When Cs4K3BaCl8 in R-3m is calculated with r²SCAN+rVV10, the Cs 5p orbital occupancy per atom is 5.9, the DOS-weighted average of E − E_F over occupied Cs 5p states is -11.70 eV, the K 3p orbital occupancy per atom is 5.9, the DOS-weighted average of E − E_F over occupied K 3p states is -16.64 eV, the Ba 5p orbital occupancy per atom is 5.7 and the DOS-weighted average of E − E_F over occupied Ba 5p states is -15.91 eV.
We ran DFT-r2SCAN on hexagonal Zn₃RhSc₃Ge₂ in P6̄2m, #189 and found that its Re(ε) at 633 nm is 1.7 and its ε″(633 nm) is 17.